Simulation summary

compound & space group & theory & remark & PdNi$_5$Se$_8$–PdNi$_5$Te$_8$ mixing energy (F$\bar{4}$3m endmembers as reference) [meV per atom] \\
\hline
PdNi$_5$Te$_4$Se$_4$ & Imm2 & DFT-HSE06 & doubtful: it includes the strain energy of another functional's geometry & 17.72 \\